Computed values

Within LAK on r²SCAN geometries, an In atom (neighbours O at 2.15, 2.17, 2.27 and 2.37 Å; nearest metal Zn at 2.95 Å; 2.23 Å from the defect) with the most spin in its sphere at an O vacancy holding one H (charge 0; as H on metal; the missing O was bonded to 2 In, 1 Ga and 1 Zn; nearest metals Ga at 2.1 Å, In at 2.2 Å, Zn at 2.3 Å, In at 2.3 Å and Zn at 3.3 Å) in amorphous-phase InGaZnO₄ (remark: a learned potential made the glass; the structure isn't a minimum in HSE06; it may ionize in a larger cell; this form is never the stable one in HSE06) is found to have a s-orbital spin population in the atom's PAW sphere of 0.220 electrons, a p spin population ρp inside the atom's PAW sphere of 0.085 electrons and an atomic d spin population ρd within the PAW radius of -0.005 electrons.
The reaction O-[C4H12NSi]* + MoOCl4 → O-MoCl4(O[C4H12NSi])* at a full inhibitor layer of bis(dimethylamino)dimethylsilane (bound by SiMe2(NMe2)2 + H* → SiC4H12N* + C2H7N; 2.1 per nm²) on amorphous SiO2 with 4.1 OH per nm² (1.45 nm² cell) was studied in r²SCAN+rVV10 (remark: one patch of a glass that a learned potential made; the slab has a lower form), where its Bader charge of the reacting Si atom at the transition state equals 3.10 e and its Bader charge of the reacting Mo atom at the transition state equals 2.26 e.